Simulation summary

r²SCAN run on gold (Au) in Fm3̄m, +1.5% uniaxial strain parallel to [111] (remark: doubtful: the k-mesh, or the interpolation on it, may be too coarse) finished: average lateral strain = -0.656 %
r²SCAN+D3(BJ) run on Ga₈TeSe₇ in P3m1, +1.5% uniaxial strain parallel to [112̄0] finished: average lateral strain = -0.355 %
r²SCAN run on TiPtAl in P6₃/mmc, +1.2% uniaxial strain parallel to [112̄0] finished: average lateral strain = -0.383 %
r²SCAN run on RaSrSTe in R3m, +2% uniaxial strain parallel to [0001] finished: average lateral strain = -0.605 %